DFT-r2SCAN run on Co6Zn3Si2Ge (Cmmm) finished: lattice constant a = 3.912 Å, lattice constant b = 11.76 Å, lattice constant c = 5.750 Å, density = 8.521 g/cm³, mean distance to the nearest neighbour = 2.373 Å, shortest distance from Co to its first shell of neighbours = 2.320 Å
DFT-HSE06 run on TaPtAl (F-43m) finished: lattice constant a = 6.023 Å, density = 12.25 g/cm³, mean distance to the nearest neighbour = 2.608 Å, mean distance from Ta to its 4 nearest neighbours = 2.608 Å